U₃BC₃ (P4/mmm) by r2SCAN meta-GGA => formation energy from the elements -0.35 eV atom⁻¹
Mn₅F₁₂ (P312) by r²SCAN+U => formation energy from the elements -2.83 eV atom⁻¹